Computed values

According to r2SCAN with HSE06 band edges, a Mg(Cu) center in delafossite LaCuO2 has a no. of unpaired e⁻ (charge +1) of 0.00, a no. of unpaired e⁻ (charge 0) of 1, a no. of unpaired e⁻ (charge -1) of 0.00 and a no. of unpaired e⁻ (charge -3) of 0.00.
According to DFT (r2SCAN), the (001) surface of stannite CuZn2InS4 (I-42m) (ending in half a plane of Zn over 2 S, from the bulk band edges) has an E_vac − E_CBM of 3.82 eV.
At the DD-RSH-CAM level, Si on Ga's site in Zn2GaPN4 (I-4) shows a donor level (+1/0) above E_v of 4.42 eV and a donor level (+1/0) below E_c of 0.04 eV.
According to r2SCAN with HSE06 band edges, Al on In's site in In3AlO6 (R-3) (remark: further charges may be stable) has a donor level (+1/0) above E_v of 0.75 eV and a donor level (+1/0) below E_c of 2.58 eV.
At the DD-RSH-CAM level, a S(O) center in ZnO (F-43m) shows a transition level (+2/0) above E_v of 0.94 eV and a transition level (+2/0) below E_c of 2.78 eV.
According to r2SCAN+rVV10, a self-trapped hole in Cd3BeTe4 (P-43m) (remark: no self-trapped carrier was found) has an energy gain upon self-trapping of 0.00 eV.
At the DFT (r2SCAN) level, a (010) slab of Sc3Se2S (Immm) (top layer Sc3Se2S, then Sc3Se2S) shows a surface formation energy of 0.50 J m-2.
At the DFT (r2SCAN) level, the Ge(Si)-H(i) associate in beta-Si3N4 (P63/m) (remark: some electrons of Ge_Si–H_i(-3) may be the host's own) shows a metastable triple acceptor level (-2/-3) above E_v of 4.57 eV.